Crystal & Space group & Functional & Bulk modulus B [GPa] \\
\hline
ordered Mg$_{0.2}$Cd$_{0.4}$Zn$_{0.4}$S & Imm2 & PBEsol & 67 \\
BaMo$_{2}$O$_{6}$Pb & Fm$\bar{3}$m & PBEsol & 203 \\